Computed values

crystal; symmetry; case; theory; remark; result; measured
PbS2Sn; C2/m; neutral Sn-site vacancy (V_Sn) (site 3 of 3), 48-atom cell, chemical potentials of the pure elements; SCAN; doubtful: it includes the strain energy of another functional's geometry; E_form 0.57 eV; -
NZnZr2 (100); Cmcm; t_film = 6.5 Å; HISS; doubtful: the cells may differ in a second way, such as a distortion that only some of them made, so their differences needn't come from the stated change; mean density of states in a window of roughly ±0.2 eV centred on E_F 0.553 states/eV per atom; -
S3SeV8; I4mm; -; rev-vdW-DF2; -; atomic volume 14.6 Å³ per atom; -
Pd6AgAl2; Fmmm; -; DFT-r2SCAN; -; "mean density of states in a window of roughly ±0.4 eV centred on E_F 0.336 states/eV per atom; G_H 45.68 GPa; E_VRH 125.4 GPa; ν (Hill average) 0.372; longitudinal wave speed c_L in a polycrystal 4.745 km/s; transverse elastic wave velocity in the polycrystal 2.140 km/s"; -
iron tetraphosphide (001); C2221; t_film = 10.9 Å; DFT-PBEsol; -; calculated band gap 0.00 eV; bulk FeP4 (monoclinic, P21/c): band gap 0.32 eV (300 K, thermal gap, twice the resistivity activation energy, resistivity vs temperature)
Hf5Mo5Ge6; P321; neutral Mo vacancy (14-fold site), 32-atom cell; DFT-r2SCAN; -; "avg. 1NN radial relaxation around the defect (+ outward, − inward) -0.018 Å; largest displacement magnitude among host-lattice atoms 0.135 Å"; -
Ru5Rh; C2/m; neutral Ru vacancy (site 5 of 5), 36-atom cell; DFT-HSE06; -; mean density of states in a window of roughly ±0.4 eV centred on E_F 0.738 states/eV per atom; -
CdInGaO4; Cm; N substituting for O (next to 2 Cd, 1 Ga and 1 In), 1 in 16; DFT-r2SCAN; -; "net μ_spin per cell 1 Bohr magnetons; largest single-site spin moment (m_max) 0.640 Bohr magnetons"; -